Computed values

Q: What does SCAN give for Nb2SiC (P6_3/mmc, hexagonal)?
A: The cell volume per atom is 13.8 Å3/atom.